With DD-PBE0 on HSE06 geometries, we obtain for the Cl_O-F_O associate in m-zirconium dioxide (charge -1, spin 1/2, on the O site with 3 Zr at a mean 2.09 Å and the O site with 3 Zr at a mean 2.09 Å, about C1 symmetry, nucleus: Cl with 4 Zr at 2.41 to 3.04 Å, 1 F at 2.64 Å and 3 O at 2.64 to 2.76 Å, part of the defect, 2.49 Å from the atom with the most spin) (remark: this charge is never the stable one) a ³⁵Cl nuclear quadrupole coupling constant e²qQ/h of 8.22 MHz and a N↑ − N↓ in the atom's Voronoi cell of 0.013 electrons.